We ran HSE06 ΔSCF on r2SCAN+rVV10 geometries on a Cl atom (in Cl3Si; bonded to Si) of reacted SiCl4 (split into Cl3Si (on Hf and O) and Cl (with no bond to the surface)) on hydroxylated monoclinic HfO2(-111), with 2.3 terminal OH, 2.3 bridging OH and 2.3 H2O per nm² (coverage 0.76 per nm²) (remark: not checked against measurements; other products may be lower) and found that its Cl 2p3/2 XPS chemical shift referenced to the Cl atom bonded to Si in the free SiCl4 molecule is -3.59 eV.